First-principles data

According to r2SCAN, an In atom (with a share of the trapped electrons; neighbours O at 2.13, 2.14 and 2.53 Å; nearest metal Ga at 2.77 Å; 3.12 Å from the defect) at interstitial H (charge -1; as a hydroxyl; nearest metals Ga at 2.4 Å, Zn at 2.5 Å, In at 3.1 Å, Ga at 3.4 Å and Zn at 3.6 Å) in amorphous InGaZnO4 of low density (5.53 g/cm³) (remark: such values missed their lab check, which had only other elements; a learned potential made the glass; metals trap two of the electrons, and in HSE06 such forms are almost never as stable as charge +1; includes a lasting rearrangement of the glass) has a ¹¹⁵In NQCC (C_Q) of 380 MHz and a quadrupolar asymmetry parameter ηQ of 0.65.